Relaxed structures from a DFT study of Mn substituting for Ni at the coincidence interface of NiAl(110) with two sheets of graphene

They can include metastable forms and reference structures, such as a clean host or a free molecule. Learned potentials proposed many of the starting structures, and made any amorphous part.

A periodic cell (Al64MnNi63, net moment 3.7 μB), relaxed in r2SCAN+rVV10:
128
Lattice="11.4287 0 0 0 11.4287 0 0 0 11.4287" pbc="T T T"
Ni 2.821 0.001 0
Ni 5.713 0 0.001
Ni 8.605 -0.001 0.001
Mn 11.427 0.001 0.001
Ni 11.426 2.825 0
Ni 2.868 2.87 0
Ni 5.713 2.861 0.001
Ni 8.558 2.87 0.001
Ni 2.86 5.714 0
Ni 5.713 5.715 0.001
Ni 8.566 5.715 0.001
Ni 11.427 5.715 0.001
Ni 0 8.604 0.001
Ni 2.868 8.56 0
Ni 5.713 8.568 0.001
Ni 8.558 8.56 0.001
Al 4.288 1.429 1.429
Al 7.137 1.429 1.429
Al 1.427 4.29 1.429
Al 4.288 4.289 1.431
Al 7.138 4.29 1.431
Al 9.998 4.291 1.43
Al 1.427 7.138 1.43
Al 4.287 7.14 1.431
Al 7.138 7.14 1.431
Al 9.998 7.138 1.43
Al 4.288 10.001 1.429
Al 7.137 10 1.43
Al 1.466 1.469 1.468
Al 9.958 1.47 1.47
Al 1.467 9.96 1.469
Al 9.958 9.959 1.47
Ni 11.426 0.001 2.821
Ni 2.867 0 2.869
Ni 5.713 0 2.861
Ni 8.557 0 2.87
Ni 2.869 2.871 2.871
Ni 5.713 2.859 2.86
Ni 8.556 2.871 2.872
Ni 11.427 2.87 2.87
Ni 2.858 5.714 2.86
Ni 5.713 5.714 2.862
Ni 8.568 5.715 2.861
Ni 11.427 5.715 2.862
Ni 2.869 8.558 2.871
Ni 5.712 8.57 2.86
Ni 8.556 8.558 2.872
Ni 11.427 8.559 2.87
Al 1.427 1.428 4.29
Al 4.287 1.43 4.289
Al 7.138 1.431 4.29
Al 9.999 1.429 4.291
Al 1.429 4.289 4.29
Al 4.288 4.289 4.29
Al 7.138 4.29 4.29
Al 9.997 4.289 4.29
Al 1.429 7.14 4.29
Al 4.287 7.14 4.29
Al 7.138 7.14 4.29
Al 9.997 7.14 4.29
Al 1.427 10.001 4.29
Al 4.287 9.999 4.29
Al 7.138 9.999 4.29
Al 9.999 10.001 4.291
Ni 2.859 0.001 5.715
Ni 5.713 0 5.715
Ni 8.566 0 5.715
Ni 11.427 0 5.715
Ni 2.858 2.859 5.715
Ni 5.713 2.861 5.715
Ni 8.568 2.859 5.715
Ni 11.427 2.861 5.715
Ni 2.859 5.714 5.715
Ni 5.713 5.715 5.715
Ni 8.566 5.715 5.715
Ni 11.427 5.715 5.715
Ni 2.858 8.57 5.715
Ni 5.713 8.569 5.715
Ni 8.568 8.57 5.715
Ni 11.427 8.568 5.715
Al 1.427 1.429 7.139
Al 4.288 1.431 7.14
Al 7.139 1.43 7.14
Al 9.999 1.428 7.14
Al 1.429 4.289 7.14
Al 4.288 4.289 7.14
Al 7.138 4.289 7.14
Al 9.997 4.289 7.14
Al 1.429 7.14 7.14
Al 4.288 7.14 7.14
Al 7.138 7.14 7.14
Al 9.997 7.14 7.14
Al 1.427 10 7.139
Al 4.287 9.999 7.14
Al 7.138 9.999 7.141
Al 9.999 10.001 7.14
Ni -0.001 0 8.609
Ni 2.868 0.001 8.56
Ni 5.713 0 8.568
Ni 8.559 0 8.561
Ni 2.87 2.871 8.558
Ni 5.713 2.86 8.57
Ni 8.556 2.871 8.558
Ni 11.427 2.87 8.56
Ni 2.858 5.714 8.569
Ni 5.713 5.715 8.568
Ni 8.567 5.715 8.569
Ni 11.427 5.715 8.568
Ni 2.87 8.558 8.558
Ni 5.713 8.57 8.57
Ni 8.557 8.558 8.559
Ni 11.427 8.559 8.56
Al 4.289 1.429 10
Al 7.137 1.429 10.001
Al 1.468 1.47 9.96
Al 9.959 1.469 9.961
Al 1.427 4.291 10
Al 4.288 4.289 9.999
Al 7.138 4.289 9.999
Al 9.998 4.291 10
Al 1.427 7.138 10
Al 4.288 7.14 9.999
Al 7.138 7.14 9.999
Al 9.999 7.139 10.001
Al 1.468 9.96 9.96
Al 4.289 10.001 10.001
Al 7.137 10 10.001
Al 9.96 9.96 9.962

A periodic cell (Al54C80MnNi53, net moment 4.2 μB), relaxed in r2SCAN+rVV10 with the first 58 atoms held:
188
Lattice="8.5725 0 0 0 12.1234 0 -4.1205 0 20.717" pbc="T T T"
C -2.242 1.199 15.523
C -0.816 1.199 15.523
C 2.044 1.199 15.521
C 3.47 1.199 15.521
C -2.959 2.412 15.52
C -0.099 2.412 15.523
C 1.327 2.412 15.523
C 4.187 2.412 15.52
C -2.242 3.624 15.518
C -0.817 3.624 15.521
C 2.045 3.624 15.52
C 3.47 3.624 15.517
C -2.959 4.836 15.518
C -0.098 4.836 15.52
C 1.327 4.836 15.518
C 4.188 4.836 15.517
C -2.242 6.049 15.521
C -0.816 6.049 15.519
C 2.044 6.049 15.517
C 3.47 6.049 15.518
C -2.959 7.262 15.518
C -0.098 7.261 15.52
C 1.327 7.261 15.518
C 4.188 7.262 15.517
C -2.242 8.473 15.518
C -0.817 8.473 15.521
C 2.045 8.473 15.52
C 3.47 8.473 15.517
C -2.959 9.685 15.52
C -0.099 9.686 15.523
C 1.327 9.686 15.523
C 4.187 9.686 15.52
C -2.242 10.898 15.523
C -0.816 10.898 15.523
C 2.044 10.899 15.521
C 3.47 10.899 15.521
C -2.96 12.11 15.522
C -0.098 12.11 15.523
C 1.327 12.11 15.521
C 4.188 12.11 15.52
Al -2.02 2.006 19.077
Al 0.838 2.009 19.075
Al 3.696 2.007 19.075
Al -2.019 6.049 19.073
Al 0.839 6.049 19.079
Al 3.695 6.049 19.073
Al -2.02 10.091 19.077
Al 0.838 10.088 19.075
Al 3.696 10.09 19.075
Ni -3.449 4.03 19.255
Ni -0.593 4.028 19.253
Ni 2.267 4.027 19.254
Ni -3.449 8.068 19.255
Ni -0.593 8.07 19.253
Ni 2.267 8.07 19.254
Ni -3.45 12.11 19.255
Ni -0.588 12.11 19.254
Ni 2.263 12.11 19.255
Al 2.1 4.028 0.446
Al 4.958 4.028 0.446
Al 7.816 4.028 0.446
Ni 0.671 2.007 0.47
Ni 3.53 2.008 0.47
Ni 6.386 2.008 0.47
Ni 0.672 6.048 0.469
Ni 3.528 6.048 0.469
Ni 6.387 6.048 0.469
Al 2.1 8.071 0.452
Al 4.958 8.07 0.452
Al 7.816 8.07 0.452
Ni 0.671 10.09 0.482
Ni 3.529 10.089 0.481
Ni 6.387 10.089 0.481
Al 2.101 12.109 0.452
Al 4.958 12.108 0.454
Al 7.815 12.108 0.452
Al 2.099 2.005 2.476
Al 4.958 2.005 2.476
Al 7.816 2.005 2.476
Ni 0.672 4.027 2.46
Ni 3.528 4.027 2.455
Ni 6.388 4.028 2.455
Al 2.099 6.05 2.475
Al 4.958 6.05 2.476
Al 7.816 6.05 2.476
Ni 0.672 8.069 2.47
Ni 3.527 8.07 2.469
Ni 6.388 8.069 2.469
Al 2.1 10.089 2.498
Al 4.958 10.089 2.495
Al 7.815 10.089 2.498
Ni 0.671 12.109 2.47
Ni 3.527 12.109 2.47
Ni 6.388 12.109 2.47
Ni 0.671 2.009 4.5
Ni 3.525 2.008 4.496
Ni 6.391 2.008 4.496
Al -0.758 4.027 4.486
Al 2.1 4.027 4.486
Al 4.958 4.027 4.476
Ni 0.672 6.045 4.5
Ni 3.524 6.046 4.495
Ni 6.391 6.046 4.495
Al -0.754 8.069 4.504
Al 2.097 8.069 4.504
Al 4.957 8.071 4.497
Ni 0.671 10.089 4.536
Ni 3.531 10.089 4.536
Ni 6.384 10.089 4.536
Al -0.754 12.108 4.505
Al 2.097 12.108 4.504
Al 4.958 12.107 4.497
Al -0.76 2.011 6.516
Al 2.103 2.012 6.515
Al 4.957 2 6.493
Ni 0.671 4.027 6.493
Ni 3.538 4.027 6.487
Ni 6.377 4.027 6.487
Al -0.76 6.042 6.514
Al 2.103 6.042 6.516
Al 4.958 6.053 6.492
Ni 0.671 8.071 6.532
Ni 3.532 8.075 6.508
Ni 6.383 8.075 6.507
Ni 0.672 12.106 6.532
Ni 3.531 12.102 6.508
Ni 6.384 12.102 6.509
Al -0.747 10.089 6.556
Al 2.09 10.088 6.555
Al 4.957 10.089 6.583
Ni 0.673 2.03 8.432
Ni 3.568 2.04 8.417
Ni 6.346 2.041 8.417
Ni 0.667 6.023 8.431
Ni 3.572 6.014 8.417
Ni 6.347 6.012 8.415
Ni 3.45 10.089 8.491
Ni 6.462 10.087 8.49
Al -0.822 0.1 8.62
Al 2.164 0.1 8.623
Al -0.763 4.025 8.605
Al 2.106 4.029 8.601
Al 4.957 4.026 8.631
Al -0.823 7.955 8.62
Al 2.163 7.952 8.62
Al 4.957 8.073 8.624
Al 4.959 12.105 8.623
Mn 0.673 10.088 8.885
C -1.602 0.038 12.196
C 1.26 0.039 12.191
C 2.685 0.038 12.192
C 5.546 0.038 12.196
C -0.883 1.25 12.189
C 0.541 1.251 12.188
C 3.403 1.251 12.189
C 4.827 1.25 12.19
C -1.602 2.462 12.182
C 1.26 2.462 12.182
C 2.684 2.462 12.183
C 5.546 2.462 12.184
C -0.884 3.675 12.177
C 0.541 3.674 12.178
C 3.403 3.674 12.179
C 4.827 3.674 12.178
C -1.602 4.887 12.178
C 1.26 4.887 12.177
C 2.684 4.887 12.176
C 5.546 4.887 12.179
C -0.883 6.099 12.184
C 0.541 6.099 12.18
C 3.403 6.099 12.18
C 4.827 6.099 12.184
C -1.602 7.311 12.19
C 1.26 7.311 12.186
C 2.684 7.311 12.184
C 5.546 7.311 12.189
C -0.884 8.524 12.195
C 0.541 8.523 12.191
C 3.403 8.524 12.193
C 4.828 8.524 12.192
C -1.603 9.736 12.201
C 1.261 9.736 12.19
C 2.686 9.736 12.195
C 5.546 9.737 12.2
C -0.885 10.949 12.2
C 0.541 10.949 12.191
C 3.403 10.948 12.197
C 4.827 10.948 12.199

A periodic cell (Al54C80MnNi53, net moment 4.2 μB), relaxed in r2SCAN+rVV10 with the first 58 atoms held:
188
Lattice="8.5725 0 0 0 12.1234 0 -4.1205 0 20.717" pbc="T T T"
C -2.242 1.199 15.523
C -0.816 1.199 15.523
C 2.044 1.199 15.521
C 3.47 1.199 15.521
C -2.959 2.412 15.52
C -0.099 2.412 15.523
C 1.327 2.412 15.523
C 4.187 2.412 15.52
C -2.242 3.624 15.518
C -0.817 3.624 15.521
C 2.045 3.624 15.52
C 3.47 3.624 15.517
C -2.959 4.836 15.518
C -0.098 4.836 15.52
C 1.327 4.836 15.518
C 4.188 4.836 15.517
C -2.242 6.049 15.521
C -0.816 6.049 15.519
C 2.044 6.049 15.517
C 3.47 6.049 15.518
C -2.959 7.262 15.518
C -0.098 7.261 15.52
C 1.327 7.261 15.518
C 4.188 7.262 15.517
C -2.242 8.473 15.518
C -0.817 8.473 15.521
C 2.045 8.473 15.52
C 3.47 8.473 15.517
C -2.959 9.685 15.52
C -0.099 9.686 15.523
C 1.327 9.686 15.523
C 4.187 9.686 15.52
C -2.242 10.898 15.523
C -0.816 10.898 15.523
C 2.044 10.899 15.521
C 3.47 10.899 15.521
C -2.96 12.11 15.522
C -0.098 12.11 15.523
C 1.327 12.11 15.521
C 4.188 12.11 15.52
Al -2.02 2.006 19.077
Al 0.838 2.009 19.075
Al 3.696 2.007 19.075
Al -2.019 6.049 19.073
Al 0.839 6.049 19.079
Al 3.695 6.049 19.073
Al -2.02 10.091 19.077
Al 0.838 10.088 19.075
Al 3.696 10.09 19.075
Ni -3.449 4.03 19.255
Ni -0.593 4.028 19.253
Ni 2.267 4.027 19.254
Ni -3.449 8.068 19.255
Ni -0.593 8.07 19.253
Ni 2.267 8.07 19.254
Ni -3.45 12.11 19.255
Ni -0.588 12.11 19.254
Ni 2.263 12.11 19.255
Al 2.101 12.11 0.446
Al 4.957 12.11 0.447
Al 7.814 12.11 0.447
Ni 0.671 2.007 0.47
Ni 3.529 2.007 0.47
Ni 6.386 2.007 0.47
Al 2.1 4.029 0.452
Al 4.957 4.03 0.451
Al 7.815 4.03 0.452
Ni 0.672 6.049 0.481
Ni 3.528 6.049 0.482
Ni 6.387 6.049 0.481
Al 2.1 8.068 0.452
Al 4.957 8.068 0.451
Al 7.815 8.068 0.452
Ni 0.671 10.09 0.47
Ni 3.529 10.09 0.47
Ni 6.386 10.09 0.47
Al 2.101 2.009 2.476
Al 4.957 2.009 2.476
Al 7.815 2.01 2.476
Ni 0.673 4.029 2.469
Ni 3.529 4.029 2.47
Ni 6.384 4.029 2.469
Al 2.1 6.049 2.498
Al 4.957 6.049 2.498
Al 7.815 6.049 2.495
Ni 0.673 8.068 2.469
Ni 3.529 8.069 2.47
Ni 6.384 8.068 2.469
Al 2.101 10.088 2.476
Al 4.957 10.088 2.476
Al 7.815 10.088 2.476
Ni 0.673 12.11 2.455
Ni 3.529 12.11 2.461
Ni 6.385 12.11 2.455
Ni 0.675 2.006 4.495
Ni 3.528 2.005 4.5
Ni 6.381 2.006 4.496
Al -0.758 4.03 4.497
Al 2.103 4.029 4.504
Al 4.954 4.029 4.504
Ni 0.669 6.049 4.535
Ni 3.528 6.049 4.536
Ni 6.388 6.048 4.535
Al -0.758 8.067 4.497
Al 2.103 8.068 4.504
Al 4.954 8.068 4.504
Ni 0.675 10.091 4.495
Ni 3.528 10.092 4.5
Ni 6.381 10.091 4.496
Al -0.758 12.11 4.477
Al 2.099 12.11 4.486
Al 4.957 12.11 4.486
Al -0.758 2.013 6.493
Al 2.096 2.002 6.514
Al 4.959 2.002 6.515
Ni 0.667 4.035 6.507
Ni 3.528 4.031 6.531
Ni 6.388 4.035 6.508
Ni 0.667 8.062 6.507
Ni 3.528 8.066 6.532
Ni 6.388 8.062 6.508
Al -0.758 10.084 6.493
Al 2.096 10.095 6.514
Al 4.96 10.095 6.515
Ni 0.662 12.11 6.487
Ni 3.528 12.11 6.493
Ni 6.394 12.11 6.487
Al -0.758 6.049 6.58
Al 2.109 6.049 6.557
Al 4.947 6.048 6.556
Ni 0.632 1.972 8.417
Ni 3.526 1.982 8.43
Ni 6.426 1.975 8.416
Ni 0.632 10.124 8.417
Ni 3.527 10.115 8.43
Ni 6.426 10.122 8.416
Ni 0.742 6.048 8.492
Ni 6.312 6.049 8.488
Al 2.035 3.916 8.616
Al 5.019 3.914 8.623
Al -0.759 4.031 8.624
Al -0.758 8.066 8.624
Al 2.036 8.181 8.617
Al 5.019 8.184 8.622
Al -0.76 12.11 8.627
Al 2.094 12.11 8.607
Al 4.963 12.11 8.604
Mn 3.529 6.049 8.885
C -0.843 1.193 12.183
C 0.581 1.193 12.18
C 3.443 1.193 12.181
C 4.867 1.193 12.184
C -1.562 2.404 12.188
C 1.3 2.404 12.186
C 2.724 2.404 12.187
C 5.587 2.404 12.19
C -0.844 3.617 12.192
C 0.581 3.617 12.192
C 3.443 3.616 12.195
C 4.868 3.617 12.195
C -1.562 4.83 12.2
C 1.299 4.829 12.196
C 2.724 4.828 12.193
C 5.587 4.829 12.202
C -0.843 6.042 12.202
C 0.58 6.042 12.197
C 3.444 6.042 12.191
C 4.869 6.042 12.201
C -1.562 7.254 12.2
C 1.299 7.254 12.196
C 2.724 7.255 12.193
C 5.587 7.254 12.202
C -0.844 8.467 12.192
C 0.581 8.467 12.192
C 3.443 8.467 12.195
C 4.868 8.467 12.195
C -1.562 9.679 12.188
C 1.3 9.679 12.186
C 2.724 9.679 12.188
C 5.587 9.679 12.19
C -0.843 10.891 12.183
C 0.581 10.891 12.18
C 3.443 10.891 12.181
C 4.867 10.891 12.184
C -1.562 12.103 12.181
C 1.3 12.103 12.177
C 2.725 12.103 12.177
C 5.586 12.103 12.181

A periodic cell (Al54C80MnNi53, net moment 4.2 μB), relaxed in r2SCAN+rVV10 with the first 58 atoms held:
188
Lattice="8.5725 0 0 0 12.1234 0 -4.1205 0 20.717" pbc="T T T"
C -2.242 1.199 15.523
C -0.816 1.199 15.523
C 2.044 1.199 15.521
C 3.47 1.199 15.521
C -2.959 2.412 15.52
C -0.099 2.412 15.523
C 1.327 2.412 15.523
C 4.187 2.412 15.52
C -2.242 3.624 15.518
C -0.817 3.624 15.521
C 2.045 3.624 15.52
C 3.47 3.624 15.517
C -2.959 4.836 15.518
C -0.098 4.836 15.52
C 1.327 4.836 15.518
C 4.188 4.836 15.517
C -2.242 6.049 15.521
C -0.816 6.049 15.519
C 2.044 6.049 15.517
C 3.47 6.049 15.518
C -2.959 7.262 15.518
C -0.098 7.261 15.52
C 1.327 7.261 15.518
C 4.188 7.262 15.517
C -2.242 8.473 15.518
C -0.817 8.473 15.521
C 2.045 8.473 15.52
C 3.47 8.473 15.517
C -2.959 9.685 15.52
C -0.099 9.686 15.523
C 1.327 9.686 15.523
C 4.187 9.686 15.52
C -2.242 10.898 15.523
C -0.816 10.898 15.523
C 2.044 10.899 15.521
C 3.47 10.899 15.521
C -2.96 12.11 15.522
C -0.098 12.11 15.523
C 1.327 12.11 15.521
C 4.188 12.11 15.52
Al -2.02 2.006 19.077
Al 0.838 2.009 19.075
Al 3.696 2.007 19.075
Al -2.019 6.049 19.073
Al 0.839 6.049 19.079
Al 3.695 6.049 19.073
Al -2.02 10.091 19.077
Al 0.838 10.088 19.075
Al 3.696 10.09 19.075
Ni -3.449 4.03 19.255
Ni -0.593 4.028 19.253
Ni 2.267 4.027 19.254
Ni -3.449 8.068 19.255
Ni -0.593 8.07 19.253
Ni 2.267 8.07 19.254
Ni -3.45 12.11 19.255
Ni -0.588 12.11 19.254
Ni 2.263 12.11 19.255
Al 2.101 12.11 0.446
Al 4.958 12.111 0.448
Al 7.814 12.11 0.446
Ni 0.672 2.007 0.47
Ni 3.53 2.008 0.47
Ni 6.387 2.008 0.47
Al 2.101 4.03 0.453
Al 4.958 4.03 0.451
Al 7.815 4.03 0.452
Ni 0.672 6.049 0.481
Ni 3.529 6.049 0.481
Ni 6.388 6.049 0.482
Al 2.1 8.068 0.453
Al 4.958 8.068 0.452
Al 7.815 8.068 0.452
Ni 0.671 10.09 0.47
Ni 3.53 10.09 0.47
Ni 6.386 10.09 0.47
Al 2.1 2.01 2.477
Al 4.959 2.01 2.477
Al 7.815 2.01 2.476
Ni 0.67 4.029 2.47
Ni 3.531 4.029 2.47
Ni 6.387 4.029 2.47
Al 2.1 6.049 2.495
Al 4.958 6.049 2.498
Al 7.816 6.049 2.498
Ni 0.67 8.069 2.47
Ni 3.531 8.069 2.47
Ni 6.386 8.069 2.47
Al 2.1 10.088 2.477
Al 4.959 10.088 2.477
Al 7.814 10.088 2.477
Ni 0.67 12.11 2.455
Ni 3.53 12.111 2.456
Ni 6.387 12.111 2.461
Ni 0.667 2.006 4.496
Ni 3.534 2.007 4.496
Ni 6.387 2.005 4.501
Al -0.76 4.029 4.505
Al 2.1 4.031 4.497
Al 4.961 4.029 4.505
Ni 0.674 6.049 4.535
Ni 3.527 6.049 4.535
Ni 6.387 6.049 4.536
Al -0.76 8.069 4.505
Al 2.1 8.067 4.497
Al 4.961 8.069 4.505
Ni 0.667 10.091 4.496
Ni 3.534 10.091 4.496
Ni 6.387 10.093 4.501
Al -0.757 12.111 4.487
Al 2.1 12.111 4.477
Al 4.957 12.111 4.487
Al -0.754 2.003 6.516
Al 2.1 2.014 6.494
Al 4.955 2.003 6.516
Ni 0.674 4.035 6.509
Ni 3.527 4.036 6.509
Ni 6.387 4.032 6.534
Ni 0.674 8.063 6.509
Ni 3.527 8.063 6.509
Ni 6.386 8.066 6.534
Al -0.754 10.095 6.516
Al 2.1 10.084 6.494
Al 4.955 10.095 6.516
Ni 0.681 12.111 6.489
Ni 3.52 12.111 6.489
Ni 6.386 12.111 6.494
Al -0.766 6.049 6.555
Al 2.1 6.049 6.582
Al 4.967 6.049 6.555
Ni 0.713 1.974 8.418
Ni 3.488 1.973 8.418
Ni 6.386 1.985 8.431
Ni 0.713 10.125 8.419
Ni 3.488 10.125 8.418
Ni 6.387 10.113 8.431
Ni 0.596 6.049 8.492
Ni 3.604 6.049 8.491
Al -0.693 3.914 8.625
Al 4.893 3.914 8.624
Al 2.1 4.034 8.621
Al 2.101 8.064 8.621
Al -0.693 8.184 8.624
Al 4.894 8.184 8.625
Al -0.753 12.111 8.604
Al 2.1 12.111 8.634
Al 4.954 12.111 8.605
Mn 6.387 6.049 8.879
C -0.852 1.205 12.182
C 0.572 1.205 12.18
C 3.434 1.205 12.18
C 4.859 1.205 12.182
C -1.571 2.416 12.185
C 1.292 2.417 12.184
C 2.715 2.417 12.184
C 5.578 2.416 12.185
C -0.852 3.628 12.189
C 0.573 3.629 12.187
C 3.434 3.629 12.188
C 4.859 3.628 12.189
C -1.57 4.841 12.195
C 1.291 4.842 12.188
C 2.716 4.842 12.188
C 5.577 4.841 12.197
C -0.851 6.054 12.198
C 0.573 6.054 12.19
C 3.434 6.054 12.191
C 4.858 6.054 12.199
C -1.57 7.267 12.195
C 1.291 7.266 12.188
C 2.716 7.266 12.188
C 5.577 7.266 12.197
C -0.852 8.48 12.189
C 0.573 8.479 12.187
C 3.434 8.479 12.188
C 4.859 8.479 12.189
C -1.571 9.691 12.185
C 1.292 9.691 12.184
C 2.715 9.691 12.184
C 5.578 9.691 12.185
C -0.852 10.903 12.182
C 0.572 10.903 12.18
C 3.434 10.903 12.18
C 4.859 10.903 12.182
C -1.57 12.116 12.18
C 1.291 12.116 12.178
C 2.716 12.116 12.177
C 5.577 12.116 12.18

A periodic cell (Al54C80MnNi53, net moment 4.2 μB), relaxed in r2SCAN+rVV10 with the first 58 atoms held:
188
Lattice="8.5725 0 0 0 12.1234 0 -4.1205 0 20.717" pbc="T T T"
C -2.242 1.199 15.523
C -0.816 1.199 15.523
C 2.044 1.199 15.521
C 3.47 1.199 15.521
C -2.959 2.412 15.52
C -0.099 2.412 15.523
C 1.327 2.412 15.523
C 4.187 2.412 15.52
C -2.242 3.624 15.518
C -0.817 3.624 15.521
C 2.045 3.624 15.52
C 3.47 3.624 15.517
C -2.959 4.836 15.518
C -0.098 4.836 15.52
C 1.327 4.836 15.518
C 4.188 4.836 15.517
C -2.242 6.049 15.521
C -0.816 6.049 15.519
C 2.044 6.049 15.517
C 3.47 6.049 15.518
C -2.959 7.262 15.518
C -0.098 7.261 15.52
C 1.327 7.261 15.518
C 4.188 7.262 15.517
C -2.242 8.473 15.518
C -0.817 8.473 15.521
C 2.045 8.473 15.52
C 3.47 8.473 15.517
C -2.959 9.685 15.52
C -0.099 9.686 15.523
C 1.327 9.686 15.523
C 4.187 9.686 15.52
C -2.242 10.898 15.523
C -0.816 10.898 15.523
C 2.044 10.899 15.521
C 3.47 10.899 15.521
C -2.96 12.11 15.522
C -0.098 12.11 15.523
C 1.327 12.11 15.521
C 4.188 12.11 15.52
Al -2.02 2.006 19.077
Al 0.838 2.009 19.075
Al 3.696 2.007 19.075
Al -2.019 6.049 19.073
Al 0.839 6.049 19.079
Al 3.695 6.049 19.073
Al -2.02 10.091 19.077
Al 0.838 10.088 19.075
Al 3.696 10.09 19.075
Ni -3.449 4.03 19.255
Ni -0.593 4.028 19.253
Ni 2.267 4.027 19.254
Ni -3.449 8.068 19.255
Ni -0.593 8.07 19.253
Ni 2.267 8.07 19.254
Ni -3.45 12.11 19.255
Ni -0.588 12.11 19.254
Ni 2.263 12.11 19.255
Al 2.101 4.027 0.446
Al 4.957 4.028 0.445
Al 7.816 4.027 0.447
Ni 0.671 2.007 0.47
Ni 3.53 2.007 0.47
Ni 6.387 2.007 0.47
Ni 0.672 6.048 0.469
Ni 3.529 6.048 0.47
Ni 6.388 6.048 0.469
Al 2.101 8.07 0.452
Al 4.958 8.07 0.451
Al 7.816 8.07 0.453
Ni 0.672 10.089 0.481
Ni 3.53 10.089 0.482
Ni 6.386 10.089 0.481
Al 2.101 12.108 0.452
Al 4.958 12.108 0.453
Al 7.815 12.108 0.452
Al 2.102 2.004 2.476
Al 4.957 2.004 2.476
Al 7.816 2.004 2.476
Ni 0.673 4.027 2.455
Ni 3.53 4.027 2.46
Ni 6.385 4.027 2.455
Al 2.101 6.049 2.476
Al 4.957 6.049 2.475
Al 7.816 6.049 2.476
Ni 0.674 8.069 2.47
Ni 3.53 8.068 2.47
Ni 6.385 8.069 2.469
Al 2.101 10.088 2.498
Al 4.958 10.088 2.498
Al 7.816 10.088 2.495
Ni 0.674 12.108 2.47
Ni 3.529 12.108 2.471
Ni 6.385 12.108 2.47
Ni 0.676 2.006 4.495
Ni 3.529 2.007 4.5
Ni 6.383 2.006 4.496
Al -0.757 4.025 4.476
Al 2.1 4.025 4.486
Al 4.959 4.025 4.486
Ni 0.677 6.044 4.495
Ni 3.529 6.043 4.5
Ni 6.382 6.045 4.495
Al -0.757 8.069 4.497
Al 2.104 8.067 4.505
Al 4.955 8.068 4.504
Ni 0.67 10.087 4.536
Ni 3.529 10.087 4.537
Ni 6.389 10.087 4.536
Al -0.757 12.105 4.497
Al 2.104 12.107 4.505
Al 4.955 12.107 4.505
Al -0.756 1.998 6.494
Al 2.098 2.009 6.515
Al 4.961 2.009 6.516
Ni 0.662 4.024 6.487
Ni 3.53 4.025 6.493
Ni 6.396 4.024 6.487
Al 2.098 6.04 6.516
Al 4.961 6.04 6.514
Al -0.756 6.051 6.492
Ni 0.669 8.073 6.508
Ni 3.53 8.068 6.532
Ni 6.39 8.073 6.508
Ni 0.67 12.1 6.508
Ni 3.529 12.104 6.533
Ni 6.389 12.1 6.509
Al -0.756 10.086 6.582
Al 2.111 10.086 6.556
Al 4.948 10.086 6.556
Ni 0.634 2.037 8.417
Ni 3.528 2.027 8.431
Ni 6.427 2.039 8.417
Ni 0.628 6.01 8.418
Ni 3.532 6.02 8.431
Ni 6.428 6.01 8.414
Ni 0.748 10.086 8.492
Ni 6.314 10.085 8.489
Al 2.037 0.096 8.624
Al 5.023 0.097 8.621
Al -0.757 4.023 8.632
Al 2.096 4.026 8.602
Al 4.964 4.024 8.606
Al 2.037 7.949 8.619
Al 5.023 7.952 8.622
Al -0.757 8.07 8.624
Al -0.758 12.102 8.622
Mn 3.528 10.086 8.885
C -1.549 0 12.195
C 1.312 0 12.191
C 2.736 0.001 12.19
C 5.599 0 12.196
C -0.831 1.212 12.19
C 0.593 1.212 12.187
C 3.455 1.212 12.188
C 4.88 1.212 12.189
C -1.55 2.424 12.183
C 1.312 2.424 12.182
C 2.736 2.424 12.182
C 5.599 2.424 12.183
C -0.831 3.636 12.177
C 0.594 3.636 12.178
C 3.455 3.636 12.178
C 4.88 3.636 12.176
C -1.55 4.849 12.178
C 1.312 4.849 12.176
C 2.736 4.849 12.175
C 5.598 4.849 12.178
C -0.831 6.061 12.183
C 0.593 6.061 12.178
C 3.456 6.061 12.179
C 4.879 6.061 12.183
C -1.55 7.273 12.188
C 1.312 7.273 12.184
C 2.736 7.272 12.185
C 5.598 7.272 12.19
C -0.831 8.486 12.191
C 0.593 8.486 12.19
C 3.455 8.485 12.193
C 4.88 8.485 12.196
C -1.55 9.698 12.198
C 1.311 9.698 12.194
C 2.736 9.698 12.191
C 5.599 9.698 12.202
C -0.831 10.91 12.198
C 0.593 10.91 12.194
C 3.455 10.911 12.192
C 4.881 10.91 12.199
